Computed values

revPBE predicts that Ni3Fe [C2/m] (biaxial ε_∥ = -0.5%, (001) plane) has a theoretical energy band gap of 0.00 eV.
PBE predicts that TaTiWMo [Pmmn] has a theoretical energy band gap of 0.00 eV.
B3PW91 gives HfSSe [P3m1] a theoretical energy band gap of 1.79 eV.
HSE06 predicts that In5GaN6 [Cm] has a theoretical energy band gap of 0.64 eV.